First-principles data

Task: estimate the r²SCAN with HSE06 band edges result for V_Mg in CaFe2O4-type MgAl₂O₄ (remark: further charges may be stable).
Answer: number of unpaired electrons (q = +2) 0.00, number of unpaired electrons (q = 0) 0.00, number of unpaired electrons (q = -1) 1 and number of unpaired electrons (q = -2) 0.00

Q: What does r²SCAN with HSE06 band edges give for Nᵢ in ZnO (remark: further charges may be stable)?
A: The number of unpaired electrons (q = +3) is 0.00, the number of unpaired electrons (q = +1) is 2 and the number of unpaired electrons (q = 0) is 1.